According to DFT (PBEsol), the (10-10) surface of NbCrSi [P-62m] (22.8 Å film) has a γ_surf of 3.1 J/m2. According to DFT (PBEsol), the (110) face of CoMn4Ti5 [P4/mmm] (6.2 Å slab) (remark: doubtful) has a γ_surf of 2.7 J/m2. At the DFT (PBEsol) level, the (010) face of Ga5NiPdSr [Imm2] (10.7 Å slab) shows a γ_surf of 1.2 J/m2. According to SevenNet-0 (machine-learned potential), the (001) face of CuRuO4 [P2_1/c] (10.3 Å slab) has a γ_surf of 0.4 J/m2.